Calculated properties

## initially bare rutile SnO2(110) surface at HBr coverage of 1.6 nm⁻², 1.29 nm^2 surface supercell
HSE06//r2SCAN+rVV10 results
remark: sensitive to the slab's thickness
E_VBM − E_vac for the upper half of the slab: -8.43 eV
conduction band edge of the slab's upper half on the absolute (vacuum) scale: -6.05 eV

## (10-10) face of beta-Si3N4 bearing 4.5 NH2 and 4.5 NH species per square nanometre, S atom (in SH; bonded to H, and to Si of the surface; donating an H bond to N) of the adsorbed product of the step NH2* + H2S → SH* + NH3, adsorbed at a surface density of 0.76 × 10¹⁴ per cm²
HSE06 ΔSCF on r2SCAN+rVV10 geometries results
remark: its lab check passed, but had no case like this; the product may have lower forms
S 2p3/2 BE (vs. E_vac of the adsorbate-free surface, one-point calibration to experiment): 166.10 eV

## HfF4(100), ligand transfer F* + BF2Cl → Cl* + BF3, which hands Cl to a top Hf atom (originally bonded to 6 F), 1.52 nm² cell
ωB97M-V//r2SCAN+rVV10 results
remark: r2SCAN+rVV10 missed its lab check on barriers; a more strongly bound state lies off this path
effective activation energy Ea,eff (largest uphill climb from any state to a later one, desorption included): 0.42 eV

## SiF3–OSiH3 + H2O (aqueous Si–O cleavage, SiO2 cluster model), with 1 more explicit water, in pure H2O, adduct-forming associative path
LC-ωPBE-D3(BJ)/SMD//B3LYP-D4 results
remark: this method missed its lab check; the change with temperature is unreliable
common logarithm of the transition-state theory (TST) rate per bond per second in pure water at 80 °C: 3.8
common logarithm of the transition-state theory (TST) rate per bond per second in pure water at 160 °C: 4.0

## non-crystalline In-Ga oxide of metal composition In:Ga = 1:5, O atom (bonded to 3 Ga; 2.83 Å from the defect) at an O vacancy with one H 2.8 Å away (charge -1; as H on metal; the missing O was bonded to 3 Ga; the metals nearest to the vacant site are Ga at 1.5 Å, Ga at 1.7 Å, Ga at 2.2 Å, Ga at 3.2 Å and Ga at 3.3 Å)
r2SCAN meta-GGA results
remark: such values missed their lab check; a learned potential made the glass; metals trap two of the electrons, and in HSE06 such forms are almost never as stable as charge +1
nuclear quadrupole coupling constant C_Q of ¹⁷O: 5.24 MHz
electric field gradient asymmetry parameter: 0.64

## RuSi [Pm-3m, no. 221], fully relaxed (110)[1-10] shear deformation
r2SCAN meta-GGA results
remark: past the first instability in r2SCAN
stored elastic energy under 14% shear deformation: 135.9 meV per atom
stored elastic energy under 15.9% shear deformation: 167.7 meV per atom
stored elastic energy under 17.5% shear deformation: 192.9 meV per atom
stored elastic energy under 19.2% shear deformation: 220.2 meV per atom
stored elastic energy under 21% shear deformation: 246.6 meV per atom

## short-circuited Ir/o-Hf0.5Zr0.5O2/Ir heterostructure (polar Pca2_1 phase, all layers (111)-oriented), 6 cation planes thick, ordered alloy, fcc Ir strained to fit the film, abrupt single-domain model, polarization counted from cubic fluorite, with 1/2 O added and 1/2 H added for each outermost cation at its top interface, polarized away from the top interface, at the interface that the polarization points toward
r2SCAN+rVV10 results
remark: not checked against measurements
surface density of contacts between the film's O and the electrode's Ir: 6.6 per nm²
minimum d(O–Ir) across the interface (film O, electrode Ir): 2.03 Å
average O(film)–Ir(electrode) bond length: 2.09 Å
surface density of contacts between the film's Zr and the electrode's Ir: 15.5 per nm²
minimum d(Zr–Ir) across the interface (film Zr, electrode Ir): 2.90 Å
average Zr(film)–Ir(electrode) bond length: 3.33 Å

## P at the coincidence interface of Rh(111) with two sheets of graphene, one solute atom per 0.81 nm², matched at 13:16 surface cells, rotated by 13.9°, graphene strained by -1.6% and -1.6%
r2SCAN+rVV10 results
remark: the same calculation in r2SCAN missed its lab check; an idealized interface, with no sites tried inside the graphene; the host has moments that may be an artifact
ΔW_sep per solute atom (Rice-Wang), solute on the Rh fracture surface, negative for embrittlement: -0.58 eV
work of separation with solute minus that without, per area (solute on the Rh side of the fracture): -0.12 J/m^2

## bixbyite In2O3 [Ia-3], Ge on In's site next to Zn on In's site, charge +1, spin 1/2, on the In site with 6 O at a mean 2.18 Å and the In site with 6 O at a mean 2.19 Å, about C1 symmetry, nucleus: Ge with 6 O at 1.89 to 1.98 Å, part of the defect, 5.23 Å from the atom with the most spin
DD-PBE0 on HSE06 geometries results
remark: a lower, rearranged state exists; the isotropic part lacks core polarization
⁷³Ge Fermi contact hyperfine interaction: 0.22 MHz
⁷³Ge axial hyperfine parameter b (defined by A∥ = a + 2b): -0.02 MHz

## HfSSe on HfSe2 with the Se plane at the interface (Se-Hf-S upward), AbC BcA stacking, atomic planes listed from the bottom, A/B/C for anions, layers strained to share one in-plane unit cell
optB86b-vdW results
remark: not checked against measurements
VBM relative to the vacuum level above: -5.499 eV
conduction band minimum relative to the top vacuum level: -5.200 eV

## α-quartz SiO2 [P3221], Zr on Si's site next to a vacancy of Si, in its lowest form at each charge
HSE06 hybrid DFT results
remark: depends on the cell's size; energies and stresses disagree on it; not checked against measurements
pressure coefficient of the (0/-1) charge transition level with respect to the valence band edge: 5 meV/GPa
pressure dependence of the (0/-1) level depth below EC, d(EC − ET)/dP: 100 meV/GPa

## non-crystalline In-Zn oxide of metal composition In:Zn = 1:3, Zn atom (bonded to 4 O; 2.97 Å from the defect) at an O vacancy holding one H (charge -1; as H on metal; the missing O was bonded to 2 In and 2 Zn; nearest metals Zn at 2.1 Å, In at 2.2 Å, In at 2.3 Å, Zn at 2.8 Å and Zn at 3.0 Å)
r2SCAN meta-GGA results
remark: not checked against measurements; a learned potential made the glass; it may ionize in a larger cell; metals trap two of the electrons, and in HSE06 such forms are almost never as stable as charge +1; without the cell's charged background, about 0.2 eV higher per unit of positive charge; with the core hole its sign may differ
Zn 1s binding energy shift in the initial-state approximation, relative to the Zn mean in the pristine film: 0.45 eV
ΔEB(Zn 1s, initial state) with respect to the same site in the defect-free cell: 0.10 eV

## pristine iridium (111) substrate, W atom (bonded to O and 4 Cl, and to 2 Ir of the surface) of intact adsorbed WOCl4, adsorbed at a surface density of 0.98 × 10¹⁴ per cm²
r2SCAN+rVV10 results
remark: partly dissociated, with a bond stretched by over 18%; at best metastable, as a reacted form is lower
d_W-O: 1.77 Å
shortest W-Cl bond distance: 2.29 Å
maximum bond distance r_max(W–Cl): 2.78 Å
shortest adsorbate–surface W–Ir distance: 2.50 Å
longest W–Ir(surf) bond length: 2.86 Å
height z (z = 0 at the top heavy atom of the adsorbate-free surface): 2.2 Å

## reaction Mo((CH3)3CN)2Cl2* → Mo((CH3)3CN)2Cl* + Cl* on Mo(110) precovered with 2.3 (CH3)3CN per nm², cell cross-section 1.75 nm^2
harmonic transition-state theory on r2SCAN+rVV10//rev-vdW-DF2 results
remark: the same calculation in rev-vdW-DF2 missed its lab check on clean surfaces' barriers; the saddle has no imaginary mode on a rigid slab; may be too fast, as any rise to the separated fragments isn't counted
log10 of the reactive uptake coefficient at 300 °C, excluding site blocking by the layer: 0.0

## interstitial O atom in the vicinity of the a-Al2O3/a-SiO2 interface, d = 2.7 Å from interface 1 into a-Al2O3, first shell: 1 Al / 1 Si (charge 0), 3 Al (charge -2)
TASK results
remark: one site in one model; a metastable level in HSE06; the defect moves or rebonds away from this site; its depth differs with its charge; the same calculation in HSE06 missed its lab check
(0/-1) charge transition level above the VBM of amorphous Al2O3: 0.89 eV

## monoclinic HfO2, complex formed by O-site S and Hf-site Sr (SO–SrHf), charge +2, at a 3-fold site of O, C1 symmetry, atom: the defect's S, with 2 O, 4 Hf and 1 Sr as neighbours
r2SCAN meta-GGA results
Einstein frequency along the stiffest axis (all other atoms fixed): 551 cm⁻¹
middle principal Einstein frequency of the atom with the rest of the lattice held fixed: 459 cm⁻¹
single-atom vibrational frequency in the softest direction with all other atoms frozen: 405 cm⁻¹

## structurally distorted (100)-oriented cubic TaN with a bare surface, C atom (bonded to H, 2 C and Zr; one of 5 alike) of intact adsorbed ZrCp(NMe2)3, adsorbed at a surface density of 0.65 × 10¹⁴ per cm²
r2SCAN on r2SCAN+rVV10 geometries results
remark: the thin slab distorts; the surface is metastable, as it has a lower form
initial-state Bader charge of C (no core hole): -0.15 e

## initially bare Si(100), with buckled dimers (p(2×2)), then modified (added H: 5.1 per nm²), recoil ejection of H from the surface, kick along the outward normal to the H atom, which has 1 H-Si bond to the surface and is outermost, 1.18 nm² cell at 0 K, one trajectory after a recoil of 3.707 eV
r2SCAN molecular dynamics results
largest force drawing H back toward the surface: 2.89 eV/Å
upward displacement of the H atom at maximum force: 0.53 Å
trajectory angle to the surface normal upon detachment of the hydrogen: 27 degrees
lateral translational energy of H upon detachment from the surface: 0.05 eV
kinetic energy of the substrate when H clears the surface: 0.03 eV
maximum atomic displacement in the slab as the H atom clears the surface: 0.08 Å

## wurtzite GaN co-doped with Ca (25% of cation sites) and Nb (12.5% of cation sites), stress-free, Ga30Ca12Nb6N48 SQS supercell, one configuration, monodomain
DFT (PBEsol) results
remark: not checked against measurements
elastic stiffness C11: 202 GPa
elastic stiffness C12: 99 GPa
elastic stiffness C13: 87 GPa
elastic stiffness C33: 157 GPa
elastic stiffness C44: 42 GPa

## 4H-SiC [P63mc], Mg on Si's site next to interstitial F, 4H polytype, charge -1, on the Si site with 4 C at 1.88 to 1.89 Å, atom: C with 1 F at 1.44 Å and 3 Si at 1.87 to 1.88 Å, 1.4 Å from the defect
r2SCAN meta-GGA results
ground-state partial charge on carbon from Bader analysis: -1.50 e
Δq_Bader(C) relative to the pristine bulk: 1.23 e

## non-crystalline In-Zn oxide of metal composition In:Zn = 1:5, O atom (bonded to 4 Zn; 3.36 Å from the defect) at an O vacancy with one H 2.2 Å away (charge -1; as H on metal; the missing O was bonded to 4 Zn; the metals nearest to the vacant site are Zn at 1.6 Å, Zn at 1.6 Å, Zn at 1.9 Å, Zn at 2.3 Å and Zn at 3.4 Å)
r2SCAN meta-GGA results
remark: not checked against measurements; a learned potential made the glass; it may ionize in a larger cell; metals trap two of the electrons, and in HSE06 such forms are almost never as stable as charge +1; without the cell's charged background, about 0.2 eV higher per unit of positive charge; with the core hole its sign may differ
O 1s binding energy shift in the initial-state approximation, relative to the O mean in the pristine film: -0.06 eV
ΔEB(O 1s, initial state) with respect to the same site in the defect-free cell: -0.03 eV

## reaction Ni(tmeda)Cl2(g) + 5/3 Al(CH3)3(g) → NiAl(s) + 2/3 AlCl3(g) + tmeda(g) + 5/2 C2H4(g) + 5/2 H2(g), tmeda: tetramethylethylenediamine
CCSD(T) with measured sublimation enthalpies and rev-vdW-DF2's formation energy of the solid results
ΔH_298K for the reaction: 0.41 eV

## rutile GeO2 (P42/mnm) with F on 3.12% of the O sites (2.2×10²¹ cm⁻³), periodic array of neutral dopants, at the undoped r2SCAN lattice, no spin-orbit coupling
HSE06 on r2SCAN geometries results
remark: not checked against measurements
Fermi level relative to the conduction band minimum of the undoped host at the same electron concentration with a jellium background: 1.657 eV

## missing O atom with added H near the Al2O3-on-As-terminated-In0.5Ga0.5As(001) interface, depth 1.8 Å into a-Al2O3 above interface 1, the upper In0.5Ga0.5As(001) face with As termination
r2SCAN meta-GGA results
remark: one site in one model; one charge is only metastable; the glass itself may hold the carrier; the same calculation in HSE06 missed its lab check
(+1/0) charge transition level above the VBM of In0.5Ga0.5As: 0.33 eV
(+1/-1) charge transition level above the VBM of In0.5Ga0.5As: 0.30 eV
(0/-1) charge transition level above the VBM of In0.5Ga0.5As: 0.28 eV